DFT results

TaWSi4 (space group C2/m)
functional: DFT (PBEsol)
shortest distance between two atoms: 2.621 Å

Cu2NCl (space group C2)
functional: DFT (PBEsol)
shortest distance between two atoms: 1.828 Å